1L-Ga2S3 (α-In2Se3 type), ε_biaxial = +4%, optimised from a polar initial guess, 4-coordinated metal side down and 6-coordinated side up / r2SCAN+rVV10 (remark: not checked against measurements) / min. Ga-S bond length (Ga CN 4) 2.20 Å / longest Ga-S distance for 4-coordinate Ga 2.37 Å / min. Ga-S bond length (Ga CN 6) 2.41 Å / longest Ga-S distance for 6-coordinate Ga 2.64 Å